We ran r2SCAN on InGa10N11 (Imm2) and found that its volume is 11.7 Å³ per atom.